Computed values

[GGA-PBEsol] Zr2InAl in I-4m2: compression modulus = 104 GPa